First-principles data

In experiments on Ge (Fd-3m), a = 5.66 Å (diamond).
Q: What does MS2 give for diamond-cubic Ge?
A: The lattice constant a is 5.638 Å.

Measurements on BaNd2ZnO5 (I4/mcm) find a = 6.747, c = 11.537 Å.
Task: estimate the r²SCAN0 result for BaNd2ZnO5 (I4/mcm).
Answer: lattice constant a 6.746 Å and lattice constant c 11.504 Å